First-principles data

Compound	System	Method	Remark	Result
MoO2Cl2(ads) → MoOCl2(ads) + O(ads) on Mo(110) at a C2H5 precoverage of 3.6 nm⁻²	periodic surface cell of 1.12 square nanometres	rev-vdW-DF2	this method missed its lab check on clean surfaces' barriers; the layer rearranges into a higher form than its reference, and a lower one may exist	transition-state energy referenced to the vapour-phase reactant -4.51 eV; transition-state destabilization relative to the clean surface, both energies referenced to the gas (positive = less stable) 0.19 eV
CH3CH2I* → CH3CHI* + H* step on an Ru(0001) slab with 1.9 chd per nm² already adsorbed	1.59 nm² cell, chd: 1,3-cyclohexadiene	optB88-vdW//rev-vdW-DF2	the same calculation in rev-vdW-DF2 missed its lab check on clean surfaces' barriers; any barrier to entering the layer is left out; only an estimate, as no saddle converged; further bonds break past the saddle; the top lies below the separated reactants or products	transition-state energy referenced to the vapour-phase reactant -0.63 eV
reaction Rh(EtCp)(chd)* → Rh(EtCp)* + chd* on Rh(211) precovered with 7.9 O per nm²	1.78 nm² cell, chd: 1,3-cyclohexadiene	rev-vdW-DF2	this method missed its lab check on clean surfaces' barriers; the layer rearranges into a higher form than its reference, and a lower one may exist	transition-state energy referenced to the vapour-phase reactant -1.19 eV
SiH2Cl2* → SiHCl2* + H* on Si-terminated C54-TiSi2(111) with preadsorbed CH3 at 10.3 nm⁻²	periodic surface cell of 1.36 square nanometres	optB88-vdW//rev-vdW-DF2	the same calculation in rev-vdW-DF2 missed its lab check on clean surfaces' barriers; the layer has a lower arrangement that the search missed; the surface itself rearranges; counts from the reactant's rearranged layer; may include a further rebuilding of the surface; the barrier may be too low, as DFT didn't follow the whole path	transition-state energy referenced to the vapour-phase reactant 1.40 eV
Si3H8* → SiH3SiHSiH3* + H* on Cl-precovered, Si-terminated NbSi2(10-12) (9.1 Cl/nm²)	periodic surface cell of 1.53 square nanometres	r2SCAN+rVV10//rev-vdW-DF2	the same calculation in rev-vdW-DF2 missed its lab check on clean surfaces' barriers; the layer has a lower arrangement that the search missed; the barrier may be too high, as the path starts above the reactants' lowest state; the surface itself rearranges; the layer rearranges into a higher form than its reference, and a lower one may exist; the search may have missed a lower arrangement of the layer; may include a further rebuilding of the surface	transition-state energy referenced to the vapour-phase reactant 1.67 eV